Simulation summary

| Compound | Symmetry | Case | experiment | Method | Remark | Result |
|---|---|---|---|---|---|---|
| orthorhombic GaAgTi | Amm2, #38 | - | - | PET-OMat-S (machine-learned potential) | - | Debye temperature from elastic constants 341.2 K |
| Mg2ZnCdSe4 | Cm | +2% biaxial strain in the (010) plane | - | GGA-PBEsol | - | static dielectric constant ε0 9.1 |
| rutile SnO2 | P4_2/mnm, #136 | - | band gap 3.54 eV | HSEsol | - | calculated direct band gap 2.674 eV |
| monoclinic In2TaF8 | C2/m, #12 | - | - | r2SCAN meta-GGA | doubtful: it includes the strain energy of another functional's geometry | formation energy from the elements -2.86 eV/atom |
| tetragonal GaIr2Zr | I4/mmm, #139 | with the lattice vectors of TiIr2Ga | - | MACE-MPA-0 (machine-learned potential) | - | minimum optical phonon frequency ω_min at the Γ point (imaginary modes negative) 127.4 cm^-1 |
| hexagonal GaBr2I | P6_3/mmc, #194 | -0.5% equibiaxial strain in (11-20) | - | GGA-PBEsol | - | mean atomic volume 38.8 Å^3/atom |
| rhombohedral Al2CdS4 | R-3m, #166 | - | Al2CdS4 (tetragonal, I-4): band gap 4.2 eV (approximate) | DD-r²SCANH | - | calculated direct band gap 3.337 eV |
| rhombohedral CsCl3 | R-3m, #166 | - | - | HISS | - | calculated E_gap 4.79 eV |
| tetragonal ordered Mg0.2Zn0.8Te | I-4, #82 | - | - | GGA-PBEsol | - | hole eff. mass (directional harmonic avg.) 0.221 m_0; arithmetic mean of the Voigt and Reuss shear moduli 20.46 GPa; polycrystalline Young's modulus (Hill) 53.60 GPa; elastic constant C11 69.39 GPa; elastic constant C12 33.00 GPa |
| monoclinic SnTi2Ca2SiO10 | C2, #5 | - | - | MACE-MPA-0 (machine-learned potential) | - | highest zone-center phonon frequency of the computed cell 886.5 cm^-1 |
| monoclinic GaInSTe2 | Cc, #9 | -1.5% equibiaxial strain in (001) | - | evGW@r²SCAN | - | calculated direct band gap 2.522 eV |
| rhombohedral Zn3Hg4Se2Te5 | R3m, #160 | - | - | Stillinger-Weber (force field) | - | arithmetic mean of the Voigt and Reuss shear moduli 17.61 GPa; polycrystalline Young's modulus (Hill) 47.19 GPa; elastic constant C11 72.12 GPa; elastic constant C12 36.85 GPa; elastic constant C13 35.95 GPa; elastic constant C33 81.63 GPa |
| triclinic Hf2SrBa3Se4S4 | P1, #1 | - | - | MACE-MPA-0 (machine-learned potential) | - | transverse elastic wave velocity in the polycrystal 1.549 km s⁻¹; Debye temperature from elastic constants 161.4 K |
| tetragonal Na2KSbO4 | I-42m, #121 | - | - | GGA-PBEsol | - | static dielectric constant ε0 7.7 |
| orthorhombic ordered Sn0.125Ge0.125Si0.75 | Pmm2, #25 | at 4 GPa | - | MS2 | - | calculated E_gap 0.57 eV |
| orthorhombic Cu3TaTi2 | Pmmm, #47 | - | - | MACE-MPA-0 (machine-learned potential) | - | mean atomic volume 14.6 Å^3/atom |
| tetragonal NiLaSr2 | P4mm, #99 | with the lattice vectors of Ca2LaNi | - | GGA-PBEsol | - | ρλ perpendicular to the c-axis 18.18 10⁻¹⁶ Ω m²; ρ × λ parallel to the c axis 34.39 10⁻¹⁶ Ω m² |
| In5GaP5As | P3m1 | +2% biaxial strain in the (11-20) plane, other dimensions held | - | PET-OMat-S (machine-learned potential) | without LO-TO splitting | highest Γ-point phonon frequency 321 cm^-1 |
| tetragonal HgAg2SiTe4 | I-42m, #121 | - | - | GGA-PBEsol | - | formation energy from the elements -0.06 eV/atom |
| monoclinic LiNa5O6 | Cm, #8 | - | - | r²SCAN+D3(BJ) | - | one-third of the trace of the high-frequency dielectric tensor 2.357; mean long-wavelength refractive index 1.535 |
| rhombohedral InNa2SbI6 | R3, #146 | - | - | GGA-PBEsol | doubtful | static dielectric constant ε0 18.8 |
| rhombohedral CsClF6 | R-3m, #166 | - | - | HISS | doubtful | hole eff. mass (directional harmonic avg.) 7.250 m_0 |
| orthorhombic MoZr3CN3 | Amm2, #38 | - | - | PET-MAD-S 1.6 (machine-learned potential) | - | formation energy from the elements -1.37 eV/atom |
| tetragonal Ru4ZrSi3 | P4/mmm, #123 | - | - | TM | - | mean atomic volume 13.5 Å^3/atom |
| cubic Au4AgZr | F-43m, #216 | - | - | EAM (force field) | - | mean atomic volume 18.7 Å^3/atom |
| cubic Al2ScLa | Fm-3m, #225 | - | - | GGA-PBEsol | - | bulk elastic modulus 64 GPa |
| tetragonal GaHg2AuS4 | I-42m, #121 | - | - | GGA-PBEsol | without LO-TO splitting | highest Γ-point phonon frequency 319 cm^-1 |
| orthorhombic ZnBeSe2 | Pna2_1, #33 | at 1.5 GPa | - | r2SCAN meta-GGA | - | mean atomic volume 19.4 Å^3/atom |
| cubic NiScAs | F-43m, #216 | - | - | GGA-PBEsol | without LO-TO splitting | highest Γ-point phonon frequency 271 cm^-1 |
| trigonal Ni3Ag2Co3 | P3m1, #156 | - | - | GGA-PBEsol | - | minimum optical phonon frequency ω_min at the Γ point (imaginary modes negative) 38.95 cm^-1 |
| trigonal Y2La4O9 | P3m1, #156 | - | - | r2SCAN meta-GGA | - | mean atomic volume 15.5 Å^3/atom |
| monoclinic TaBiBa2O6 | - | +1% equibiaxial strain in (100) | - | r2SCAN meta-GGA | - | longest center-to-vertex distance in the Bi coordination polyhedron 2.373 angstrom; out-of-plane strain ε⊥ for the (100) orientation -0.637 % |